First-principles data

α-cristobalite SiO2(101) surface with 4.9 single silanol groups per nm², O atom (in a molecule with no bond to the surface; bonded to H and C; donating an H bond to O) of intact adsorbed tBuCOOH, adsorbate coverage of 0.61 per nm² by HSE06 ΔSCF on r²SCAN+rVV10 geometries (remark: its lab check passed, but had no case like this) → O 1s core-level binding energy (CLBE, from the surface's pre-adsorption vacuum level, aligned to one measured peak) 539.38 eV, O 1s binding energy shift relative to the substrate peak 1.43 eV